{"formula": "Nb5AlSb2", "sg": "I4/mcm", "xc": "r²SCAN", "average interband ε₂ between 800 and 2500 nm": 44}
{"formula": "Ba2Ga3Si2", "sg": "C2/m", "xc": "r²SCAN", "average interband ε₂ between 800 and 2500 nm": 18}
{"formula": "TiTa3Al2C2", "sg": "P3m1", "xc": "r²SCAN", "average interband ε₂ between 800 and 2500 nm": 26}
{"formula": "CaPdBi", "sg": "Pnma", "xc": "r²SCAN", "average interband ε₂ between 800 and 2500 nm": 18}
{"formula": "LaRhGe3", "sg": "I4mm", "xc": "r²SCAN", "average interband ε₂ between 800 and 2500 nm": 30}
{"formula": "Ca3Pd2Sb3", "sg": "Cmcm", "xc": "r²SCAN", "average interband ε₂ between 800 and 2500 nm": 11}
{"formula": "Au3Zn", "sg": "Cmce", "xc": "r²SCAN", "average interband ε₂ between 800 and 2500 nm": 78}
{"formula": "RhNb3Se6", "sg": "P6322", "xc": "r²SCAN", "average interband ε₂ between 800 and 2500 nm": 17}
{"formula": "Ti3Ta", "sg": "Pmm2", "xc": "r²SCAN", "average interband ε₂ between 800 and 2500 nm": 38}
{"formula": "Y3CoAl3Ge2", "sg": "P-62m", "xc": "r²SCAN", "average interband ε₂ between 800 and 2500 nm": 14}
{"formula": "Sc5Ru3", "sg": "P4/mmm", "xc": "r²SCAN", "average interband ε₂ between 800 and 2500 nm": 32}
{"formula": "Sc5SbSe5", "sg": "C2/m", "xc": "r²SCAN", "average interband ε₂ between 800 and 2500 nm": 5.3}